DFT results

* Br-passivated 2×1 Si(100) surface with each dimer atom capped by a single Br, one impact of a neutral 5 eV H atom, incident along the normal, aimed at a point 0.1 Å from the highest Si atom, on a line that passes 0.77 Å from Br 2.1 Å above the top and 0.10 Å from Si at the top, slab at 0 K, depths below the host's highest atom, negative above it: r2SCAN molecular dynamics (remark: one trajectory, not a mean) instantaneous penetration depth of the projectile at 13.3 fs -2.31 Å, instantaneous penetration depth of the projectile at 15.5 fs -2.13 Å, instantaneous penetration depth of the projectile at 16.2 fs -2.08 Å, instantaneous penetration depth of the projectile at 41.7 fs 0.51 Å, instantaneous penetration depth of the projectile at 74.4 fs 2.73 Å, instantaneous penetration depth of the projectile at 108.9 fs -0.46 Å
* bare Pt(111), one impact of a neutral 4 eV Xe atom, incident at 45° from the normal, on a line that passes 1.84 Å from Pt at the top and 1.91 Å from Pt at the top, slab at 0 K, depths below the host's highest atom, negative above it: r2SCAN molecular dynamics (remark: one trajectory, not a mean) instantaneous penetration depth of the projectile at 1.3 fs -4.32 Å, instantaneous penetration depth of the projectile at 27.2 fs -3.86 Å, instantaneous penetration depth of the projectile at 53.7 fs -3.40 Å, instantaneous penetration depth of the projectile at 80.2 fs -2.93 Å, instantaneous penetration depth of the projectile at 107.4 fs -2.49 Å, instantaneous penetration depth of the projectile at 136.7 fs -2.12 Å